Calculated properties

crystal & symmetry & theory & computed lowest direct bandgap [eV] \\
\hline
vacancy-ordered double perovskite Rb2SeBr6 & Fm-3m & r²SCAN0 & 3.670 \\